Computed values

At the PET-MAD-S 1.6 (machine-learned potential) level, the tantalum titanium aluminum nitride Ta2TiAlN2 [P4/nmm, No. 129] shows a G_VRH of 94.37 GPa, a Young's modulus (Voigt–Reuss–Hill average) of 245.3 GPa, an elastic tensor component C11 of 368.8 GPa, an elastic tensor component C12 of 209.2 GPa, an elastic tensor component C13 of 173.2 GPa and an elastic tensor component C33 of 182.8 GPa.
At the MACE-MPA-0 (machine-learned potential) level, the Ti-Mo-Mn compound TiMo2Mn [F-43m, No. 216] shows a G_VRH of 83.64 GPa, a Young's modulus (Voigt–Reuss–Hill average) of 221.7 GPa, an elastic tensor component C11 of 359.6 GPa, an elastic tensor component C12 of 137.1 GPa, an elastic tensor component C44 of 69.02 GPa and a Poisson's ratio (Voigt–Reuss–Hill average) of 0.325.
According to SevenNet-0 (machine-learned potential), the lead aluminum tantalum oxide Pb2AlTaO6 [Fm-3m, No. 225] has a G_VRH of 81.31 GPa, a Young's modulus (Voigt–Reuss–Hill average) of 211.2 GPa, an elastic tensor component C11 of 258.4 GPa, an elastic tensor component C12 of 133.4 GPa, an elastic tensor component C44 of 96.99 GPa and a Poisson's ratio (Voigt–Reuss–Hill average) of 0.299.
At the PET-MAD-S 1.6 (machine-learned potential) level, the lithium barium zirconium sulfide Li2Ba2ZrS5 [C2/m, No. 12] shows a G_VRH of 27.93 GPa, a Young's modulus (Voigt–Reuss–Hill average) of 69.53 GPa, a Poisson's ratio (Voigt–Reuss–Hill average) of 0.244, a vL (polycrystal) of 4.659 km s⁻¹, a shear sound speed (polycrystalline) of 2.710 km s⁻¹ and a Debye temperature (elastic) of 312.2 K.
At the DFT-PBEsol level, CdZnSn2As4 [I-4] shows a G_VRH of 27.59 GPa, a Young's modulus (Voigt–Reuss–Hill average) of 71.40 GPa, an elastic tensor component C11 of 81.12 GPa, an elastic tensor component C12 of 45.88 GPa, an elastic tensor component C13 of 45.83 GPa and an elastic tensor component C33 of 82.63 GPa.
At the MACE-MPA-0 (machine-learned potential) level, the Ta-Ru-Al compound TaRuAl [Cmcm, No. 63] shows a G_VRH of 90.79 GPa, a Young's modulus (Voigt–Reuss–Hill average) of 238.2 GPa, a Poisson's ratio (Voigt–Reuss–Hill average) of 0.312, a vL (polycrystal) of 5.533 km s⁻¹, a shear sound speed (polycrystalline) of 2.894 km s⁻¹ and a Debye temperature (elastic) of 384.3 K.
At the PET-OMAD-S (machine-learned potential) level, As3B4P [P-43m, No. 215] shows a G_VRH of 113.0 GPa, a Young's modulus (Voigt–Reuss–Hill average) of 267.3 GPa, a highest Γ-point phonon frequency of the simulation cell of 740.2 cm^-1, a BP–BAs mixing energy (F-43m endmembers as reference) of 10.67 meV atom⁻¹, a Poisson's ratio (Voigt–Reuss–Hill average) of 0.183 and an empirically estimated Vickers hardness of 17.05 GPa.
According to DFT-PBEsol, Sc3Ni6ZnIn2 [Immm] has a G_VRH of 53.94 GPa, a Young's modulus (Voigt–Reuss–Hill average) of 142.9 GPa, a highest Γ-point phonon frequency of the simulation cell of 264.6 cm^-1, a ScNi2In–ScNi2Zn mixing energy (Fm-3m endmembers as reference) of 6.461 meV atom⁻¹, a Poisson's ratio (Voigt–Reuss–Hill average) of 0.325 and a vL (polycrystal) of 5.237 km s⁻¹.